Calculated properties

Cs2TcP2 [Ibam] / r2SCAN+rVV10 / Bader partial charge averaged over Cs sites 0.73 e / Bader partial charge averaged over Tc sites 0.36 e / Bader partial charge averaged over P sites -0.91 e
Nb2Ni9Al [P4/mmm] / r2SCAN / Bader partial charge averaged over Nb sites 1.27 e / Bader partial charge averaged over Ni sites -0.50 e / Bader partial charge averaged over Al sites 1.93 e
NiPtSnO6 [P42nm] / r2SCAN+U / Bader partial charge averaged over Ni sites 1.46 e / Bader partial charge averaged over Pt sites 2.00 e / Bader partial charge averaged over Sn sites 2.59 e / Bader partial charge averaged over O sites -1.01 e
Cs4CuO2 [C2/m] / r2SCAN+rVV10 / Bader partial charge averaged over Cs sites 0.57 e / Bader partial charge averaged over Cu sites 0.37 e / Bader partial charge averaged over O sites -1.32 e
Ca7SnN6 [Ibam] / r2SCAN / Bader partial charge averaged over Ca sites 1.41 e / Bader partial charge averaged over Sn sites 1.69 e / Bader partial charge averaged over N sites -1.93 e
Sc3MnGa2 [Cmmm] / r2SCAN / Bader partial charge averaged over Sc sites 1.36 e / Bader partial charge averaged over Mn sites -0.93 e / Bader partial charge averaged over Ga sites -1.58 e
TiPd4Au2 [C2/m] / r2SCAN / Bader partial charge averaged over Ti sites 1.61 e / Bader partial charge averaged over Pd sites -0.27 e / Bader partial charge averaged over Au sites -0.26 e
Ca2CuZn [P4/mmm] / r2SCAN / Bader partial charge averaged over Ca sites 1.29 e / Bader partial charge averaged over Cu sites -1.31 e / Bader partial charge averaged over Zn sites -1.26 e